Computed values

monoclinic Ag<sub>3</sub>Cu<sub>3</sub>Sn<sub>2</sub> in No. 6, +1% [100] uniaxial strain by PET-OMAD-S (machine-learned potential) -> elastic strain energy 0.290 meV per atom, uniaxial stress (+ tensile, − compressive) 0.573 GPa